First-principles data

Calculations on germanium on the aluminum site (GeAl) (site 4 of 4) in CaMg3Al8 (P3m1) (1 out of 24) with DFT (r2SCAN) yield a density of states within about 0.4 eV of the Fermi level of 0.400 states/eV per atom. With DFT (PBEsol), we obtain for H6Cu3NiO6Cl2 (R-3m) a density of states within about 0.4 eV of the Fermi level of 0.296 states/eV per atom, a spin polarisation near the Fermi level of 19.81 % and a largest spin moment on one atom of 1.359 μB. With DFT (r2SCAN), we obtain for lithium on the zinc site (LiZn) in Rh3Zn (I4/mmm) (1 out of 8) a density of states within about 0.4 eV of the Fermi level of 0.835 states/eV per atom. With DFT (r2SCAN), we obtain for Hf substituting for Cu in TiCu2Al (Fm-3m) (1 in 16) a density of states within about 0.4 eV of the Fermi level of 0.509 states/eV per atom. With r²SCAN+SOC, we obtain for mercury on the aluminum site (HgAl) (next to 5 Al and 6 Cu) in eta2-AlCu (C2/m) (1 out of 15) a density of states within about 0.4 eV of the Fermi level of 0.191 states/eV per atom. Calculations on gold on the zinc site (AuZn) in Y4Ag3Zn (P4/mmm) (1 out of 4) with HSE12s yield a density of states within about 0.4 eV of the Fermi level of 0.600 states/eV per atom. Calculations on a neutral indium-on-platinum antisite (InPt) (8-fold site) in BaPt4In6 (P-6m2) (33-atom simulation cell) with DFT (r2SCAN) yield a density of states within about 0.4 eV of the Fermi level of 0.337 states/eV per atom. Calculations on a neutral copper-on-tin antisite (CuSn) (next to 12 Cu, 1 Sc and 3 Sn) in ScCu8Sn3 (P3m1) (36-atom simulation cell) with r²SCAN+SOC yield a density of states within about 0.4 eV of the Fermi level of 0.317 states/eV per atom.